First-principles data

Q: What does DFT-PBE give for a TaAl(10-10) slab in R-3m, #166 (5.1 Å thick film)?
A: The E_surf is 1.8 J/m².

Task: estimate the PBE+D3(BJ) result for a 2D slab of Ta2SnSe6 in C2/m, #12 (1 layer thick).
Answer: E_f -0.5 eV per atom